Computed values

formula & space group & case & theory & result \\
\hline
Ba2Cu2CoO2S2 & I4/mmm & - & r²SCAN & m_e* 4.40 m0 \\
K3BS3O12 & Ibca & - & r²SCAN & calculated E_g^dir 6.15 eV \\
ZrTa4Ru5 & P4/mmm & Ru-99 Moessbauer spectrometry & r²SCAN & average isomer shift relative to Ru metal 0.00 mm/s \\
Eu(OH)2·H2O & P21/m & - & r²SCAN & d_NN(O–H) 0.96 Å; d_NN(Eu–O) 2.51 Å \\